Formula	Space group	Functional	Cell volume per atom [Å^3/atom]
Sn4AgPd	P4/mmm	r2SCAN	24.1
In2RhBa	Cmcm	PET-OMAD-S (machine-learned potential)	25.3
SnIn2Cu6Pd6	C2/m	PET-MAD-S 1.6 (machine-learned potential)	14.7
NiRhSi4	R-3m	r2SCAN	14.0
Cs2GeBr6	Fm-3m	PET-OMAD-S+D3(BJ) (machine-learned potential)	30.5
Sc3NiZn2	Cmmm	r2SCAN	17.5
Nb2Cu4AlGa	P4/mmm	PET-OMAD-S (machine-learned potential)	13.6
Ba3SrZn3F14	P31m	PBEsol	14.7
Cd4MgS3Te2	Cm	HSE06	28.7
PdPt2Fe4	I4mm	SevenNet-l3i5 (machine-learned potential)	12.3
GaAu4Hf	Cmmm	PBEsol	17.3
PtPd3Y6La4	P1	PBEsol	27.0
Zn2HgMg2Se5	I-4m2	HSE06	25.6
Au9MnTaHf	I4/mmm	r2SCAN	17.8
BiAg2SbF8	I4/mmm	WC	14.9
HgCd2BeTe4	I-42m	HSE06	31.5